According to VASP (HSE06 on PBE+U geometries), the lithium–oxygen complex in a film of Ga20In16N36 of thickness 400 nm and dopant density 1.6×10¹⁷ cm⁻³ has a base-10 logarithm of the SRH lifetime τ_SRH of -9.29 s and a voltage at open circuit of 1.26 V. According to DFT-r2SCAN, an interstitial He atom in Ti5Zr2N8 [C2/m] has an E_bind (single He interstitial) of -0.89 eV, an excess volume of the cell with one added He atom over the pristine cell of 1.8 Å^3 and a net cell magnetic moment change ΔM for one added He atom of 0.00 Bohr magnetons. At the DFT-r2SCAN level, Ag11Sb [C2/m] shows a calculated band gap Eg of 0.0 eV. According to DFT-r2SCAN, delafossite AlCuO2 [R-3m] has a formation energy per atom of -2.3 eV/atom. At the DFT-r2SCAN level, RhScMgO4 [Imma] shows a cell volume per atom of 11 Å^3/atom. At the r²SCAN+rVV10 level, CaF2 [Fm-3m] shows a formation energy per atom of -4.3 eV/atom. Measurements on CaF2 (Fm-3m) find a formation enthalpy of -1228 kJ/mol (fluorite, 298.15 K). At the VASP (PBE, k-mesh) level, OV⁰ in 3C-SiC at (+2, +2, 0)% strain shows a zero-phonon energy E_ZPL of 0.9073 eV, a Huang-Rhys factor S of 0.923 and a linear Stark dipole along the z axis of -1.21 D. At the r²SCAN+rVV10 level, Pb3O2I2 [C2/m] shows a ρ of 7.72 g/cm^3, an energy above the convex hull of competing phases of 58 meV/atom and a cohesive energy of the solid of 3.61 eV/atom. According to r²SCAN+rVV10, the (010) surface of LuSeF [Cmcm] has a surface energy of 0.5 J/m2. According to DFT-r2SCAN, CuAlBr4 [P-42c] has a ρ of 3.88 g/cm^3, an energy above the convex hull of competing phases of -28 meV/atom and a cohesive energy of the solid of 3.12 eV/atom. According to DFT-r2SCAN, CuNi4Ce [P-6m2] (remark: the magnetic order is undecided) has a net magnetic moment μ of 0.0 Bohr magnetons per atom. At the DFT-r2SCAN level, the (10-12) surface of BeNdSi [P63/mmc] shows a surface energy of 1.3 J/m2. According to DFT-r2SCAN, NiNd2Ge3 [Pmm2] has a ρ of 7.39 g/cm^3, an energy above the convex hull of competing phases of 42 meV/atom and a D(EF) of 0.49 per eV per atom. At the DFT-PBE level, the (100) surface of GaLa3 [Pm-3m] shows a surface energy of 0.8 J/m2. According to an optimally tuned hybrid, Ca4Li2O5 [P-3m1] has a calculated band gap Eg of 6.8 eV. At the VASP (PBEsol with hybrid band edges) level, B-doped Si (10^18.5 cm⁻³) grown at 1200 °C (remark: in holes, at the solubility limit) shows a log10 doping limit (cm⁻³) of 19.95.